[PBE+D3(BJ)] SiSSe [P3m1]: E_form = -0.51 eV/atom